Calculated properties

[rev-vdW-DF2] Ge2SeTe (R3m), sheet, 1 layer: ΔEf = 0.0 eV/atom
[r2SCAN+D3(BJ)] tetragonal Y5PdCu4 intermetallic (P4/mmm), (110) slab, 9.7 Å slab: vacuum work function = 3.2 eV
[r2SCAN] monoclinic ZrTi3Ni4In2Sb2 (C2) (remark: doubtful): me* = 0.70 m_0
[PBEsol] tetragonal CaPtIn5 intermetallic (P4/mmm), Ge_In (11-fold site), on 1 of 20 sublattice sites: substitutional energy = 0.4 eV